First-principles data

We ran r2SCAN meta-GGA on the (11-20) surface of Ga2BP3 (P3m1) (5.4 Å film) and found that its conduction band minimum below the vacuum level is 5.24 eV.